DFT results

InGaZnO4 (amorphous, low density, 5.24 g/cm³), O atom (bonded to 1 In and 2 Ga; to 2 In and 2 Ga without the defect; 3.15 Å from the defect) at an O vacancy (charge +2; the missing O was bonded to 2 In and 2 Zn; nearest metals Zn at 2.3 Å, In at 2.5 Å, Zn at 3.1 Å, Ga at 3.3 Å and In at 3.3 Å)
functional: DFT (r2SCAN)
remark: such values missed their lab check; a learned potential made the glass
¹⁷O quadrupole coupling constant (C_Q): 3.08 MHz
asymmetry ηQ of the quadrupole coupling tensor: 0.76